DFT results

- Si, iridium interstitial defect (Ir<sub>i</sub>), charge 0, spin 1/2, about Cs symmetry, nucleus: Si with 1 Ir at 2.33 Å and 4 Si at 2.33 to 2.60 Å, with the most spin: r2SCAN on HSE06 geometries atomic spin population (Voronoi partitioning) 0.186 electrons
- wurtzite GaN in P63mc, vacancy of Ga next to interstitial H, net spin 1 μB at charge -1 and 0 μB at charge -2: r2SCAN + one-dimensional multiphonon theory with HSE06 coupling (remark: from an extrapolated curve; other routes probably dominate; such values missed their lab check badly, and real capture can be far faster) hole trapping cross-section at 300 K, direct multiphonon mechanism, trap charge -2 before capture 3.1e-18 cm²
- C1 Mo2 in No. 60, one H atom captured by the C monovacancy, H coordinated by 6 Mo: r2SCAN (remark: not checked against measurements) binding energy E<sub>b</sub> between the vacancy and the H interstitial (zero-point vibrations omitted, positive if binding is favourable) 0.65 eV, interstitial H–vacancy binding energy including zero-point energy (positive = attractive) 0.62 eV
- gas-phase ion-pair formation e⁻ + iPrOH → OiPr⁺ (rearranged) + H⁻ + e⁻, parent molecule: isopropanol: r2SCAN-D4//ωB97X-D3(BJ) (remark: not checked against measurements) reaction threshold energy from thermochemistry at 0 K 9.23 eV
- single-layer NbOI<sub>2</sub> with the NbOI<sub>2</sub> structure, in a form with the cell's two metals shifted opposite ways, on the polar form's lattice: PBEsol (remark: not checked against measurements) energy difference ΔE (this structure minus the polar one) 0.24 meV per 8-atom cell
- CaNi2As2 in I4/mmm, r2SCAN structure: r2SCAN + spin-orbit coupling + Boltzmann transport with a constant mean free path (remark: the same calculation in r2SCAN missed its lab check) apparent carrier conc. n<sub>Hall</sub> at 295 K (from magnitude of avg. R<sub>H</sub>) 6.28 ×10²² cm⁻³, Hall mobility per nm of mean free path at 295 K 0.805 cm²/(V s)
- a-SiO<sub>2</sub> (4.1 OH/nm²), tricarbonyl(2,3-dimethylbutadiene)ruthenium adsorbed on a full inhibitor layer of (dimethylamino)trimethylsilane (bound by SiMe3(NMe2) + H* → SiC3H9* + C2H7N; 2.8 per nm²), lateral cell area: 1.45 nm²: transition-state theory on ωB97M-V//r2SCAN+rVV10 (remark: not checked against measurements; one patch of a glass that a learned potential made; the slab has a lower form; with estimated vibrations) log10[k<sub>des</sub>,mol (s⁻¹)] at 150 °C 12.2
- gas-phase reaction Hf(GeH3)(NMe2)3 → Hf(NMe2)3 + GeH3: a collision-limit estimate on ωB97M(2)//PBE0-D3(BJ) (remark: not checked against measurements) maximum possible log10 k∞ at 200 °C, k∞ in s⁻¹ -15.5, maximum possible log10 k∞ at 300 °C, k∞ in s⁻¹ -9.5, maximum possible log10 k∞ at 400 °C, k∞ in s⁻¹ -5.4
- gas-phase EI fragmentation Ir(SiH<sub>3</sub>)(CO)<sub>2</sub> + e⁻ → [Ir(SiH<sub>3</sub>)(CO)]⁺ (rearrangement ion) + CO + 2e⁻: CCSD(T)//ωB97X-D3(BJ) (remark: not checked against measurements) reaction threshold energy from thermochemistry at 0 K 9.67 eV
- Ta in No. 229, ledge along [001] on the (110)-oriented surface, unreconstructed, monatomic height: r2SCAN+rVV10 on rescaled PBEsol geometries (remark: this method missed its lab check) step formation energy β per unit length extrapolated to infinite terrace width from 4.6–13.9 Å wide terraces 137.1 meV/Å
- shorted thin-film capacitor of wurtzite-structured Al<sub>0.67</sub>Sc<sub>0.33</sub>N(0001) with C-terminated TiC(111) as top and bottom electrodes, 8 cation planes thick, ordered alloy with zigzag chains of the rarer cation, rock-salt TiC strained to fit the film, single domain, planes counted from the interface that the polarization points away from: r2SCAN+rVV10 (remark: not checked against measurements; the electrode is strained by up to 7.1%; an electrode reconstructed; an interface reacted) mean QTAIM charge of the cations in cation plane 7 2.22 e, mean QTAIM charge of the cations in cation plane 8 2.22 e
- zinc–antimony neutral-atom pair in isolation, lowest-energy electronic solution found, head-on encounter, energy as E<sub>CM</sub>: scalar-relativistic CCSD(T) (remark: not checked against measurements) minimum interatomic separation R<sub>min</sub> in a collision at 1 eV 2.203 Å, minimum interatomic separation R<sub>min</sub> in a collision at 3 eV 1.904 Å, minimum interatomic separation R<sub>min</sub> in a collision at 10 eV 1.641 Å, minimum interatomic separation R<sub>min</sub> in a collision at 30 eV 1.383 Å, minimum interatomic separation R<sub>min</sub> in a collision at 100 eV 1.111 Å, minimum interatomic separation R<sub>min</sub> in a collision at 300 eV 0.882 Å
- an isolated pair of neutral Y and Hf atoms, lowest electronic state found, spin-unrestricted: scalar-relativistic r2SCAN ⟨S^2⟩ at 0.8 Å separation 0.75, ⟨S^2⟩ at 0.9 Å separation 3.76, ⟨S^2⟩ at 1 Å separation 0.76, ⟨S^2⟩ at 1.1 Å separation 0.76, ⟨S^2⟩ at 1.2 Å separation 3.76, ⟨S^2⟩ at 1.3 Å separation 3.76
- MgAl<sub>2</sub>O<sub>4</sub> spinel in No. 227, nitrogen interstitial defect (N<sub>i</sub>): HSE06 (remark: a lower state may be missing; this method missed its lab check on levels) luminescence band width at 300 K for capture of a hole by the defect with charge -1 0.95 eV
- SiH<sub>2</sub>N(CH<sub>3</sub>)<sub>2</sub> on Si-terminated NbSi<sub>2</sub>(10-12): r2SCAN+rVV10//rev-vdW-DF2 (remark: the same calculation in rev-vdW-DF2 missed its lab check) formation energy relative to CH<sub>4</sub>(g), NH<sub>3</sub>(g), SiH<sub>4</sub>(g) and H<sub>2</sub>(g) 0.03 eV
- bare Mo(110), surface Mo atom (bonded to 10 Mo, and to 2 Cl of the adsorbate; 0.2 Å above the adsorbate-free surface's top heavy atom) beside the adsorbed product of the step WCl4* → WCl3* + Cl* (earlier: WCl5 dissociates at its bond to Cl), coverage 0.89 per nm²: PBEsol ΔSCF on r2SCAN+rVV10 geometries (remark: its lab check passed, but had no case like this; the product may have lower forms) Mo 3d5/2 binding energy (referenced to the Fermi level, calibrated to one measured line) 227.91 eV, Mo 3d5/2 chemical shift referenced to the substrate's own Mo 3d5/2 line 0.02 eV
- polar o-phase (Pca21) ZrO<sub>2</sub> (011) film with 8 layers of metal ions and vacuum on both sides, polar axis: c, adsorbed HF: 3 per face, cell area: 38 Å²: LDA on r2SCAN+rVV10 geometries (remark: not checked against measurements; includes the effect of the field from its faces' net charge; rough, as the bare film leaves this phase) energy of adsorption on the initially bare film, per HF (negative when energetically favoured) -1.868 eV
- formation of [CoCl(H<sub>2</sub>O)<sub>5</sub>]²⁺ from [Co(H<sub>2</sub>O)<sub>6</sub>]³⁺ and Cl⁻ in aqueous solution with release of H<sub>2</sub>O: PBE0-D3(BJ)/SMD//B3LYP-D4 with no outer waters (remark: the same calculation in ωB97M-V/SMD missed its lab check; the method's mean absolute error on like measurements is 8.8 log units) log K for binding at 25 °C 15.7
- gas-phase reaction Bi(NEt2)3 + H2O → Bi(NEt2)2(OH) + HNEt2: transition-state theory on ωB97M-V//PBE0-D3(BJ) (remark: not checked against measurements; the reactants first form a complex; the barrier from the reactants' complex may be much higher) log10 of the reaction frequency per molecule (s⁻¹) in 100 Pa of co-reactant at 200 °C 2.0, log10 of the reaction frequency per molecule (s⁻¹) in 100 Pa of co-reactant at 300 °C 2.0, log10 of the reaction frequency per molecule (s⁻¹) in 100 Pa of co-reactant at 400 °C 2.0
- β-Si3N4(0001) with 6.0 NH2 and 6.0 NH per nm², gain peak (mostly the bend of NH bonded to two Si) in the infrared difference spectrum (after less before, reacting groups only, field normal to the surface, 20 cm-1 line width) of the step N-H* + Hf(NEtMe)4 → N-Hf(NEtMe)3* + HNEtMe, 1.5 nm² cell: r2SCAN+rVV10 (remark: such values missed their lab check in r2SCAN+rVV10; the product may have lower forms) harmonic normal-mode frequency 1158 cm-1
- 4H-SiC in P63mc, O on C's site next to a vacancy of C, in the lowest form on its migration path: HSE06 (remark: a rival form or path lies close; not checked against measurements) relaxation volume in charge state 0 -1.7 Å^3
- alpha-BeO, nickel interstitial defect (Ni<sub>i</sub>): HSE06 (remark: a lower state may be missing; less sure for a partly filled d or f shell; the host's gap may be too narrow; this method missed its lab check) (2+/+) level relative to the valence band maximum 3.72 eV, (2+/+) level's depth below the conduction band minimum 5.84 eV, (+/0) level relative to the valence band maximum 5.35 eV, (+/0) level's depth below the conduction band minimum 4.21 eV, (0/2-) level relative to the valence band maximum 8.16 eV, (0/2-) level's depth below the conduction band minimum 1.41 eV
- gas-phase dissociative ionization e⁻ + Sn(iPr)(NMe2)2 → Sn(NMe2)2 + iPr⁺ + 2 e⁻: ωB97M-V//ωB97X-D3(BJ) (remark: not checked against measurements) reaction threshold energy from thermochemistry at 0 K 7.89 eV
- perovskite-type SrTiO<sub>3</sub> in which barium replaces 4 of the strontium atoms in 8 formula units, one quasi-random cell, (110) film at +2% biaxial strain, space group Cc, pseudocubic axes a ≤ b, single domain at 0 K and fixed strain: r2SCAN+rVV10 with PBEsol's Born charges and ε∞ (remark: this method missed its lab check; for one orientation of the dopants; the cell is polar, so this may be a frozen ferroelectric's response; omits the quantum motion that keeps real SrTiO3 non-polar) lowest principal static dielectric constant 31.6, middle principal value of the diagonalised static permittivity tensor 71.1, highest principal value of the static permittivity tensor 79.4